{"formula": "BaCuSn3", "sg": "I4mm", "case": "+0.5% biaxial strain in the (100) plane", "xc": "BEEF-vdW", "near-Fermi-level density of states (DOS, window half-width ≈ 0.2 eV) [states/eV per atom]": 0.305, "strain energy [meV per atom]": 0.174, "average in-plane normal stress (+ tensile, − compressive) [GPa]": 0.263}